fergusonite LuNbO₄, nickel interstitial defect by r2SCAN, against HSE06's band edges -> defect's donor level, below the conduction-band bottom 1.14 eV, defect's deepest level, from the nearer band edge 2.21 eV
ordered CuInTe₀.₅S₁.₅ in C2, hydrogen interstitial defect by r2SCAN, against HSE06's band edges -> defect's donor level, below the conduction-band bottom 0.12 eV, defect's deepest level, from the nearer band edge 0.12 eV, defect's acceptor level, above the valence-band top 0.92 eV, formation energy of interstitial H⁺ at the valence-band top 0.83 eV
Zn5Te4Se in P3m1, Tl on Zn's site by r2SCAN+rVV10, against HSE06's band edges -> defect's donor level, below the conduction-band bottom 1.02 eV, defect's acceptor level, above the valence-band top 1.04 eV, defect's deepest level, from the nearer band edge 0.49 eV, peak of the defect's emission 0.70 eV, defect's classical barrier to capture 0.39 eV
Cd5TeSe4 in P3m1, interstitial Cu by a hydrogen-like model (on r2SCAN+rVV10's band mass) (remark: a hydrogen-like estimate) -> defect's donor level, below the conduction-band bottom 0.02 eV, defect's deepest level, from the nearer band edge 0.02 eV
α-quartz SiO2 in P3221, interstitial Li by r2SCAN, against HSE06's band edges -> defect's donor level, below the conduction-band bottom 1.41 eV, defect's deepest level, from the nearer band edge 1.41 eV
ordered In₀.₅Al₀.₅N in Pna2₁, indium monovacancy by r2SCAN, against HSE06's band edges -> defect's donor level, below the conduction-band bottom 2.04 eV, defect's acceptor level, above the valence-band top 1.69 eV, defect's deepest level, from the nearer band edge 1.09 eV
MgGaAlO₄ in P4₁22, aluminum-on-gallium antisite by r2SCAN, against HSE06's band edges -> defect's donor level, below the conduction-band bottom 4.75 eV, defect's deepest level, from the nearer band edge 0.85 eV
mullite-type Bi₂Al₄O₉, vanadium-for-bismuth substitution by r2SCAN, against HSE06's band edges -> defect's donor level, below the conduction-band bottom 2.11 eV, defect's acceptor level, above the valence-band top 3.20 eV, defect's deepest level, from the nearer band edge 1.98 eV